[LAK] CsAgO (space group I4/mmm), I4/m before relaxation (remark: doubtful: it includes the strain energy of another functional's geometry): total-energy difference E − E_I4/mmm = 0.03 meV atom⁻¹
[WC] CuO (space group P63mc) (remark: doubtful: it includes the strain energy of another functional's geometry): total-energy difference E − E_I4/mmm = 18.32 meV atom⁻¹
[GGA-PBE] BaC2 (space group C2/c): total-energy difference E − E_I4/mmm = -13.09 meV atom⁻¹
[r2SCAN+D3(BJ)] LiCl (space group F-43m): total-energy difference E − E_I4/mmm = -57.41 meV atom⁻¹
[GGA-PBEsol] RbCuO (space group I4/mmm), I-4m2 before relaxation: total-energy difference E − E_I4/mmm = 0.00 meV atom⁻¹
[MACE-MPA-0 (machine-learned potential)] Ta2O5 (space group Pmmn): total-energy difference E − E_I4/mmm = -124.1 meV atom⁻¹
[PET-MAD-S 1.6 (machine-learned potential)] RbAgO (space group I4/mmm), I-4m2 before relaxation: total-energy difference E − E_I4/mmm = -1.12 meV atom⁻¹
[GGA-PBEsol] SrO2 (space group I41/amd): total-energy difference E − E_I4/mmm = 784.2 meV atom⁻¹
[LDA] HgI (space group Fm-3m) (remark: doubtful: it includes the strain energy of another functional's geometry): total-energy difference E − E_I4/mmm = 140.9 meV atom⁻¹
[GGA-PBEsol] CaC2-III (space group C2/m): total-energy difference E − E_I4/mmm = -5.34 meV atom⁻¹
[MS2] dhcp Co (space group P63/mmc) (remark: doubtful: it includes the strain energy of another functional's geometry): total-energy difference E − E_I4/mmm = 18.69 meV atom⁻¹